Simulation summary

## ordinary Al–O bond near the interface between the Al<sub>2</sub>O<sub>3</sub> film and the As-terminated In<sub>0.5</sub>Ga<sub>0.5</sub>As(001) surface, 1.0 Å into the amorphous Al2O3 from interface 1, the upper As-terminated (001) face of In0.5Ga0.5As against Al2O3, total charge 0, reaction: Al-O + HCl → Al-Cl + H-O
RPBE results
remark: one path at one site in one model; the bonds that change differ from those named; an end point may not be fully relaxed; not checked against measurements
final-state energy on the reaction path, measured from the unreacted neutral site and isolated HCl: 0.88 eV